Simulation summary

Task: estimate the DFT-PBEsol result for neutral interstitial Ag (Ag(i)) in Ag3AsO4 (P-1) (supercell size: 32 atoms, reference: pure elements).
Answer: defect formation enthalpy ΔHf 1.2 eV

Q: What does hybrid DFT (HSE06) give for a neutral O interstitial in HfGeO4 (P21212) (24-atom cell, from the pure elements) (remark: doubtful: it includes the strain energy of another functional's geometry)?
A: The defect formation enthalpy ΔHf is 2.4 eV.

Q: What does DFT (r2SCAN) give for a neutral Mn antisite on the Ru site (MnRu) in TaMnRuGa (F-43m) (supercell size: 32 atoms, reference: pure elements)?
A: The defect formation enthalpy ΔHf is 0.4 eV.

Q: What does r2SCAN+SOC give for a neutral missing Ba atom (VBa) (next to 3 Br, 1 Pd and 2 Pt) in Ba4PtPdBr2 (P2/m) (supercell size: 32 atoms, reference: pure elements) (remark: doubtful: it includes the strain energy of another functional's geometry)?
A: The defect formation enthalpy ΔHf is 2.4 eV.

Q: What does DFT-PBEsol give for a neutral missing Zr atom (VZr) (8-fold site) in Zr5Pb3As (P63/mcm) (supercell size: 36 atoms, reference: pure elements)?
A: The defect formation enthalpy ΔHf is 2.4 eV.

Q: What does DFT (r2SCAN) give for neutral interstitial Ba (Ba(i)) in Ba2Pd6SiP (R-3m) (supercell size: 30 atoms, reference: pure elements)?
A: The defect formation enthalpy ΔHf is 3.1 eV.

Task: estimate the LAK result for a neutral Al-on-As antisite (site 6 of 6) in GaAl2As3 (Pm) (24-atom cell, from the pure elements) (remark: doubtful: it includes the strain energy of another functional's geometry).
Answer: defect formation enthalpy ΔHf 3.7 eV

Q: What does r2SCAN+SOC give for a neutral missing Te atom (VTe) (next to 1 Cd and 3 Zn) in ordered Cd0.2Zn0.8Te (I-4) (supercell size: 30 atoms, reference: pure elements) (remark: doubtful: it includes the strain energy of another functional's geometry)?
A: The defect formation enthalpy ΔHf is 3.0 eV.

Task: estimate the DFT (r2SCAN) result for a neutral Sr vacancy in Sr2Au4AlSn3 (P-4m2) (30-atom cell, from the pure elements).
Answer: defect formation enthalpy ΔHf 3.5 eV

Q: What does hybrid DFT (HSE06) give for a neutral missing Ta atom (VTa) in Ta3Mo5 (Im-3m) (Ta-rich environment, 32 atoms per supercell) (remark: doubtful: it includes the strain energy of another functional's geometry)?
A: The defect formation enthalpy ΔHf is 5.6 eV.

Q: What does DFT (r2SCAN) give for a neutral B interstitial in Rh8Pd (I4/mmm) (27-atom cell, Rh-rich)?
A: The defect formation enthalpy ΔHf is -0.2 eV.

Task: estimate the PET-MAD-S 1.6 (machine-learned potential) result for a neutral missing Pt atom (VPt) (site 1 of 2) in TaPt3Se8 (P-3m1) (supercell size: 36 atoms, reference: pure elements) (remark: doubtful: it includes the strain energy of another functional's geometry).
Answer: defect formation enthalpy ΔHf 3.8 eV

Q: What does r2SCAN+rVV10 give for a neutral missing Mn atom (VMn) in CsMnF4 (P4/n) (supercell size: 24 atoms, reference: pure elements) (remark: doubtful: the cell, or its vacuum, may be too small for this result)?
A: The defect formation enthalpy ΔHf is 8.7 eV.

Task: estimate the DFT (r2SCAN) result for a neutral Al-on-Ti antisite in TiMoAuAl (Pmmm) (32-atom cell, from the pure elements).
Answer: defect formation enthalpy ΔHf 0.4 eV

Q: What does hybrid DFT (HSE06) give for a neutral missing Al atom (VAl) (next to 12 Al) in TaAl7 (Fm-3m) (Al-rich environment, 64 atoms per supercell) (remark: doubtful: it includes the strain energy of another functional's geometry)?
A: The defect formation enthalpy ΔHf is -0.4 eV.

Task: estimate the vdW-DF-cx result for a neutral missing C atom (VC) in GeSiC (P-3m1) (supercell size: 24 atoms, reference: pure elements) (remark: doubtful: it includes the strain energy of another functional's geometry).
Answer: defect formation enthalpy ΔHf 1.0 eV

Q: What does rVV10 give for a neutral missing S atom (VS) (site 2 of 4) in PbSn3S4 (Pm) (supercell size: 32 atoms, reference: pure elements)?
A: The defect formation enthalpy ΔHf is 2.2 eV.

Q: What does DFT-PBEsol give for a neutral missing Ni atom (VNi) (site 2 of 2) in PtNi6Ge (P-6m2) (supercell size: 24 atoms, reference: pure elements)?
A: The defect formation enthalpy ΔHf is 1.1 eV.

Task: estimate the DFT-PBEsol result for a neutral O vacancy (site 2 of 4) in BaLaFeBiO6 (Cm) (30-atom cell, from the pure elements).
Answer: defect formation enthalpy ΔHf 1.7 eV

Task: estimate the hybrid DFT (HSE06) result for a neutral Ga vacancy (5-fold site) in BaGa3Si (I4mm) (45-atom cell, from the pure elements) (remark: doubtful: it includes the strain energy of another functional's geometry).
Answer: defect formation enthalpy ΔHf 1.4 eV

Q: What does rev-vdW-DF2 give for a neutral Rh vacancy (site 1 of 3) in La2Rh4AlGe3 (P-4m2) (30-atom cell, from the pure elements) (remark: doubtful: it includes the strain energy of another functional's geometry)?
A: The defect formation enthalpy ΔHf is 1.6 eV.

Task: estimate the r2SCAN+D3(BJ) result for a neutral Te vacancy (site 2 of 4) in InSbSTe2 (P1) (30-atom cell, from the pure elements).
Answer: defect formation enthalpy ΔHf 1.2 eV

Task: estimate the PET-OMAD-S (machine-learned potential) result for a neutral W vacancy in WNbS4 (P-6m2) (24-atom cell, from the pure elements) (remark: doubtful: it includes the strain energy of another functional's geometry).
Answer: defect formation enthalpy ΔHf 6.2 eV

Task: estimate the DFT (LDA) result for a neutral Hg vacancy (site 1 of 2) in Hg2Zn5S6Te (R3m) (42-atom cell, from the pure elements) (remark: doubtful: it includes the strain energy of another functional's geometry).
Answer: defect formation enthalpy ΔHf 2.1 eV

Q: What does SevenNet-0 (machine-learned potential) give for a neutral missing Au atom (VAu) in Ca4AuZn (P4/mmm) (supercell size: 24 atoms, reference: pure elements)?
A: The defect formation enthalpy ΔHf is 1.7 eV.

Task: estimate the hybrid DFT (HSE06) result for a neutral Cu vacancy in Au5Cu (P-62m) (36-atom cell, Cu-rich) (remark: doubtful: it includes the strain energy of another functional's geometry).
Answer: defect formation enthalpy ΔHf 0.7 eV

Task: estimate the rMS-RPBEl result for a neutral Au antisite on the Pd site (AuPd) in Pd4AuIn3 (P4/mmm) (supercell size: 32 atoms, reference: pure elements) (remark: doubtful: it includes the strain energy of another functional's geometry).
Answer: defect formation enthalpy ΔHf 0.7 eV

Q: What does DFT (LDA) give for a neutral missing P atom (VP) (site 2 of 2) in ordered Sr4As0.5P2.5 (I-4) (supercell size: 28 atoms, reference: pure elements) (remark: doubtful: it includes the strain energy of another functional's geometry)?
A: The defect formation enthalpy ΔHf is 0.1 eV.

Task: estimate the r2SCAN+SOC result for neutral interstitial Rh (Rh(i)) in ZrRhAl5 (P4/mmm) (supercell size: 28 atoms, reference: pure elements).
Answer: defect formation enthalpy ΔHf -1.4 eV

Q: What does DFT-PBEsol give for a neutral Ir antisite on the Rh site (IrRh) (next to 2 Fe, 8 Ir and 2 Rh) in Fe2Ir5Rh5 (P-1) (supercell size: 36 atoms, reference: pure elements) (remark: not the ground state)?
A: The defect formation enthalpy ΔHf is 0.1 eV.

Q: What does DFT (r2SCAN) give for a neutral Ta vacancy in Ba2FeTaO6 (Fm-3m) (40-atom cell, from the pure elements) (remark: not the ground state; doubtful)?
A: The defect formation enthalpy ΔHf is 12.7 eV.

Q: What does DFT-PBEsol give for a neutral vanadium antisite on the Ta site (site 2 of 2) in Ta3VN4 (P-6m2) (supercell size: 32 atoms, reference: pure elements)?
A: The defect formation enthalpy ΔHf is 0.1 eV.